Calculated properties

Within PBEsol, B19 TiAu (100) (No. 51) (film thickness 18.4 Å) is found to have a magnetization M of 0.3 μB/atom.
cubic TiCrIrZn (No. 216) was studied in vdW-DF-cx+SOC, where its magnetization M equals 0.7 μB/atom.